First-principles data

Zn<sub>2</sub>SiO<sub>4</sub> (zinc silicate) (Pbca); DFT (r2SCAN); high-frequency edge of the phonon DOS: 1005 cm⁻¹; highest Γ-point LO phonon wavenumber: 1005 cm⁻¹; centroid of the phonon DOS: 423 cm⁻¹; first-moment Debye temperature: 811 K; maximum phonon gap width Δω<sub>max</sub>: 203 cm⁻¹; E<sub>ZPE</sub>: 78.6 meV/atom; vs measured: Zn2SiO4 (willemite, R-3): Debye temperature 815 K (298 K, calorimetric, effective value from heat capacity at room temperature)
FeVF<sub>6</sub> (R-3); r2SCAN+U; high-frequency edge of the phonon DOS: 631 cm⁻¹; centroid of the phonon DOS: 297 cm⁻¹; first-moment Debye temperature: 569 K; maximum phonon gap width Δω<sub>max</sub>: 35 cm⁻¹; E<sub>ZPE</sub>: 55.2 meV/atom; specific heat capacity at constant volume c<sub>V</sub> (T = 298 K): 0.747 J/(g K)
GeAs<sub>4</sub>Se<sub>8</sub> (F-43m); r2SCAN+rVV10; high-frequency edge of the phonon DOS: 273 cm⁻¹; highest Γ-point LO phonon wavenumber: 272 cm⁻¹; centroid of the phonon DOS: 134 cm⁻¹; first-moment Debye temperature: 256 K; maximum phonon gap width Δω<sub>max</sub>: 16 cm⁻¹; E<sub>ZPE</sub>: 24.8 meV/atom
BiTeCl (P63mc); r2SCAN+rVV10; high-frequency edge of the phonon DOS: 196 cm⁻¹; centroid of the phonon DOS: 102 cm⁻¹; first-moment Debye temperature: 196 K; maximum phonon gap width Δω<sub>max</sub>: 9 cm⁻¹; E<sub>ZPE</sub>: 19.0 meV/atom; specific heat capacity at constant volume c<sub>V</sub> (T = 298 K): 0.196 J/(g K)
Na<sub>5</sub>Nd<sub>4</sub>Si<sub>4</sub>O<sub>16</sub>F (I-4); DFT (r2SCAN); high-frequency edge of the phonon DOS: 1032 cm⁻¹; highest Γ-point LO phonon wavenumber: 1031 cm⁻¹; centroid of the phonon DOS: 376 cm⁻¹; first-moment Debye temperature: 721 K; maximum phonon gap width Δω<sub>max</sub>: 274 cm⁻¹; E<sub>ZPE</sub>: 69.9 meV/atom
Gd2Ir2O7 (Fd-3m); DFT (r2SCAN) (remark: may be too low, without LO-TO splitting); high-frequency edge of the phonon DOS: 659 cm⁻¹
SiSeS (Ima2); r2SCAN+rVV10; high-frequency edge of the phonon DOS: 601 cm⁻¹; highest Γ-point LO phonon wavenumber: 592 cm⁻¹; centroid of the phonon DOS: 260 cm⁻¹; first-moment Debye temperature: 498 K; maximum phonon gap width Δω<sub>max</sub>: 42 cm⁻¹; E<sub>ZPE</sub>: 48.3 meV/atom
Ba2MnTaO6 (I4/mmm); r2SCAN+U; high-frequency edge of the phonon DOS: 802 cm⁻¹; centroid of the phonon DOS: 304 cm⁻¹; first-moment Debye temperature: 584 K; maximum phonon gap width Δω<sub>max</sub>: 59 cm⁻¹; E<sub>ZPE</sub>: 56.6 meV/atom; specific heat capacity at constant volume c<sub>V</sub> (T = 298 K): 0.335 J/(g K)
SrPdF<sub>5</sub> (C2/c); DFT (r2SCAN); high-frequency edge of the phonon DOS: 648 cm⁻¹; highest Γ-point LO phonon wavenumber: 648 cm⁻¹; centroid of the phonon DOS: 244 cm⁻¹; first-moment Debye temperature: 468 K; maximum phonon gap width Δω<sub>max</sub>: 25 cm⁻¹; E<sub>ZPE</sub>: 45.4 meV/atom
K<sub>2</sub>ThSeS<sub>2</sub> (C2/m); r2SCAN+rVV10; high-frequency edge of the phonon DOS: 304 cm⁻¹; highest Γ-point LO phonon wavenumber: 304 cm⁻¹; centroid of the phonon DOS: 146 cm⁻¹; first-moment Debye temperature: 281 K; maximum phonon gap width Δω<sub>max</sub>: 0 cm⁻¹; E<sub>ZPE</sub>: 27.2 meV/atom
tetragonal potassium azide; DFT (r2SCAN); high-frequency edge of the phonon DOS: 2168 cm⁻¹; highest Γ-point LO phonon wavenumber: 2168 cm⁻¹; centroid of the phonon DOS: 492 cm⁻¹; first-moment Debye temperature: 945 K; maximum phonon gap width Δω<sub>max</sub>: 739 cm⁻¹; E<sub>ZPE</sub>: 91.6 meV/atom
orthorhombic mercuric oxide; r2SCAN+rVV10; high-frequency edge of the phonon DOS: 664 cm⁻¹; highest Γ-point LO phonon wavenumber: 664 cm⁻¹; centroid of the phonon DOS: 235 cm⁻¹; first-moment Debye temperature: 451 K; maximum phonon gap width Δω<sub>max</sub>: 58 cm⁻¹; E<sub>ZPE</sub>: 43.8 meV/atom